Computed values

crystal & symmetry & theory & result \\
\hline
CaNi$_3$Zn$_2$ & P6/mmm, no. 191 & DFT (PBEsol) & formation energy per atom -0.27 eV/atom \\
ordered ZnSe$_{0.5}$Te$_{0.5}$ & I$\bar{4}$2d, no. 122 & DFT (PBEsol) & C13 46.02 GPa; C33 79.15 GPa; C44 35.91 GPa; ν$_{VRH}$ 0.300; polycrystalline longitudinal sound velocity 4.055 km s⁻¹; transverse sound velocity v$_t$ of the polycrystalline aggregate 2.167 km s⁻¹ \\
Hf$_3$ZrTa$_2$Nb$_2$Ge$_4$ & C2, no. 5 & SevenNet-l3i5 (machine-learned potential) & V/N 18.5 Å³/atom \\
MgAu2Al & P4/mmm & DFT-LDA & density of electronic states g(E) within roughly 0.2 eV on either side of the Fermi level 0.262 states/eV per atom; ⟨v$_F$⟩ 11.20 10⁵ m/s \\